Simulation summary

Task: estimate the GGA-PBE result for HfWO5 in Pm (+2% biaxial strain in the (001) plane, other dimensions held).
Answer: energy relative to the unstrained cell 11.87 meV/atom and mean in-plane stress, positive in tension 6.562 GPa